{"compound": "atomic Mo adsorbed on Mo(110) precovered with 8.0 O per nm²", "system": "1.12 nm² cell", "method": "optB88-vdW//rev-vdW-DF2", "remark": "the same calculation in rev-vdW-DF2 missed its lab check on clean surfaces", "formation energy relative to Mo(s) [eV]": 1.80, "change in adsorption energy relative to the clean surface (positive = weaker binding) [eV]": 0.78}
{"compound": "W(OH)Cl₄ on Si-terminated tetragonal WSi₂(112)", "method": "RPBE//rev-vdW-DF2", "remark": "the same calculation in rev-vdW-DF2 missed its lab check; the surface itself rearranges; some starts fell apart, so it may be short-lived", "ΔE_form (ref. W(s), HCl(g), H₂O(g), H₂(g)) [eV]": -1.90}
{"compound": "interstitial H defect in the near-interface region of a SiO₂/4H-SiC(11̄00) stack", "system": "2.9 Å into the 4H-SiC from interface 1, bonded to 1 C + 1 Si at charge +1, bonded to 3 Si at charge -1, Fermi level at the VBM of 4H-SiC, against H2 molecules", "method": "r²SCAN", "remark": "one site in one model; not checked against measurements", "formation energy of the +1 charge state [eV]": 0.75, "formation energy of the 0 charge state [eV]": 2.76}
{"compound": "Zn(C₂H₅)₂Cl/Ru(0001)", "method": "RPBE//rev-vdW-DF2", "remark": "the same calculation in rev-vdW-DF2 missed its lab check", "ΔE_form (ref. Zn(s), CH₄(g), HCl(g), H₂(g)) [eV]": 3.15}
{"compound": "CH₂CH₂CH₂C/Ir(111)", "method": "RPBE//rev-vdW-DF2", "remark": "the same calculation in rev-vdW-DF2 missed its lab check", "formation energy ΔE_f with respect to gaseous CH₄ and H₂ [eV]": 3.72}
{"compound": "SiCl2SiCl3 adsorbed on Co/Si-terminated CoSi(100)", "method": "rev-vdW-DF2", "remark": "this method missed its lab check; an adsorbate has partly split", "E_f [HCl(g)/SiH₄(g)/H₂(g) reference] [eV]": -6.21}
{"compound": "F on O's site in amorphous In-Ga-Zn oxide (In:Ga:Zn = 1:3:2)", "system": "at an O site originally bonded to Ga at 1.84 Å, Ga at 1.85 Å, Zn at 1.99 Å, Fermi level at the conduction band minimum, against ½F2 and ½O2", "method": "DD-PBE0", "remark": "a learned potential made the glass; not checked against measurements; one site in one model; the ion has left its site, so it's more like an interstitial near a neutral vacancy", "energy required to form the defect in charge state -1 [eV]": -0.01}
{"compound": "nitrogen substituting for oxygen in amorphous indium gallium zinc oxide (In:Ga:Zn = 2:3:1)", "system": "O site, d(O–Ga) = 1.81, 1.87 Å and d(O–In) = 2.25 Å in the pristine structure, E_F = E_CBM, chemical potentials from ½N₂ and ½O₂", "method": "r²SCAN", "remark": "a learned potential made the glass; not checked against measurements, and a related check on crystals missed; a single hole may be bound too weakly; one site in one model", "energy required to form the defect in charge state 0 [eV]": 4.65}
{"compound": "O vacancy with one H inside, in amorphous GaZnO (cation ratio Ga:Zn = 1:5)", "system": "mean over sites, E_F = E_CBM, vs. ½O₂ and ½H₂", "method": "r²SCAN", "remark": "a learned potential made the glass; not checked against measurements", "energy required to form the defect in charge state +1 [eV]": 3.05}
{"compound": "CoCp adsorbed on Si-terminated CoSi2(111) precovered with 2.0 Co(Cp) per nm²", "system": "supercell area of 1.49 nm²", "method": "RPBE//rev-vdW-DF2", "remark": "the same calculation in rev-vdW-DF2 missed its lab check on clean surfaces", "formation energy w.r.t. Co(s) + CH₄(g) + H₂(g) [eV]": 6.11}
{"compound": "extra hydrogen atom in an interstitial position near the boundary between HfO₂ (amorphous) and WSe₂ (monolayer)", "system": "0.4 Å into the monolayer WSe2 from interface 1, bonded to 1 O at charge +1, bonded to 1 Hf at charge -1, Fermi level at the VBM of monolayer WSe2, against H2 molecules", "method": "HISS", "remark": "one site in one model; not checked against measurements", "formation energy of the 0 charge state [eV]": 2.05}
{"compound": "HCO adsorbed on CH₂CHCH₂-precovered Rh(111) with 3.0 CH₂CHCH₂ per nm²", "system": "supercell area of 1.01 nm²", "method": "rev-vdW-DF2", "remark": "this method missed its lab check on clean surfaces", "E_f [CH₄(g)/H₂O(g)/H₂(g) reference] [eV]": 1.15}
{"compound": "F on O's site in amorphous In-Zn oxide (In:Zn = 1:5)", "system": "at an O site originally bonded to Zn at 1.95 Å, Zn at 1.96 Å, Zn at 1.96 Å, Zn at 2.01 Å, Fermi level at the conduction band minimum, against ½F2 and ½O2", "method": "r²SCAN", "remark": "a learned potential made the glass; not checked against measurements; one site in one model; in a larger cell the conduction band may take its electrons; includes a lasting rearrangement of the glass", "energy required to form the defect in charge state -1 [eV]": 1.86}
{"compound": "interstitial H in amorphous In-Ga-Zn oxide (In:Ga:Zn = 3:2:1)", "system": "mean over sites, Fermi level at the conduction band minimum, against ½H2", "method": "HSE06 (relaxed in HSE06)", "remark": "a learned potential made the glass; not checked against measurements", "energy required to form the defect in charge state +1 [eV]": -0.77, "formation energy in charge state -1 (hydride configurations only for charge -1) [eV]": 1.20}
{"compound": "interstitial O in non-crystalline In₂O₃", "system": "at a site where it rests at charge 0 as a peroxide ion, with O bonded to In at 2.13 Å, and O bonded to In at 2.11 Å, In at 2.17 Å, Fermi level at the conduction band minimum, against ½O2", "method": "HSE", "remark": "a learned potential made the glass; not checked against measurements, and a related check on crystals missed; one site in one model", "energy required to form the defect in charge state 0 [eV]": 0.88}
{"compound": "N-doped amorphous In-Ga-O (one N_O, In:Ga = 2:1)", "system": "O site with original O–In bond lengths of 2.14, 2.16, 2.20 and 2.38 Å, E_F at the CBM, referenced to ½N₂ and ½O₂", "method": "r²SCAN", "remark": "a learned potential made the glass; not checked against measurements, and a related check on crystals missed; one site in one model", "energy required to form the defect in charge state +1 [eV]": 5.02, "energy required to form the defect in charge state -1 [eV]": 4.02}
{"compound": "COH on Si-terminated tetragonal MoSi₂(112)", "method": "RPBE//rev-vdW-DF2", "remark": "the same calculation in rev-vdW-DF2 missed its lab check", "E_f [CH₄(g)/H₂O(g)/H₂(g) reference] [eV]": 2.44}
{"compound": "CH₃CH(CH₃)O/W(110)", "method": "rev-vdW-DF2", "remark": "this method missed its lab check", "E_f [CH₄(g)/H₂O(g)/H₂(g) reference] [eV]": 0.30}
{"compound": "CH₃C(CH)N/Cu(111)", "method": "r2SCAN+rVV10//rev-vdW-DF2", "remark": "the same calculation in rev-vdW-DF2 missed its lab check", "E_f [CH₄(g)/NH₃(g)/H₂(g) reference] [eV]": 4.58}
{"compound": "Ta(CH₃CH(CH₂)CH₃)(CH₃)₃Cl adsorbed on Al₃Ta(110) terminated by a layer of Al atoms", "method": "RPBE//rev-vdW-DF2", "remark": "the same calculation in rev-vdW-DF2 missed its lab check; some starts fell apart, so it may be short-lived", "ΔE_form (ref. Ta(s), CH₄(g), HCl(g), H₂(g)) [eV]": 6.12}
{"compound": "O interstitial in amorphous In-Ga-O (In:Ga = 1:5)", "system": "at a site where it rests at charge 0 as a peroxide ion, with O bonded to Ga at 1.85 Å, Ga at 2.34 Å, and O bonded to Ga at 1.96 Å, In at 2.18 Å, Fermi level at the conduction band minimum, against ½O2", "method": "HSE", "remark": "a learned potential made the glass; not checked against measurements, and a related check on crystals missed; one site in one model; includes a lasting rearrangement of the glass", "energy required to form the defect in charge state -2 [eV]": -1.89}
{"compound": "CH/Pt(111)", "method": "rev-vdW-DF2", "remark": "this method missed its lab check", "formation energy ΔE_f with respect to gaseous CH₄ and H₂ [eV]": 0.58}
{"compound": "F on O's site in amorphous InGaZnO4 (cooled at 3 K/ps)", "system": "at an O site originally bonded to Ga at 1.88 Å, Zn at 2.02 Å, Zn at 2.10 Å, In at 2.29 Å, Fermi level at the conduction band minimum, against ½F2 and ½O2", "method": "HSE", "remark": "a learned potential made the glass; not checked against measurements; one site in one model; the ion has left its site, so it's more like an interstitial near a neutral vacancy", "energy required to form the defect in charge state -1 [eV]": 0.62}
{"compound": "O interstitial in amorphous In-Zn-O (In:Zn = 1:3)", "system": "at a site where it rests at charge 0 as a peroxide ion, with O bonded to Zn at 1.94 Å, In at 2.17 Å, and O bonded to Zn at 1.98 Å, In at 2.24 Å, In at 2.63 Å, Fermi level at the conduction band minimum, against ½O2", "method": "DD-PBE0", "remark": "a learned potential made the glass; not checked against measurements, and a related check on crystals missed; one site in one model", "energy required to form the defect in charge state 0 [eV]": 0.94}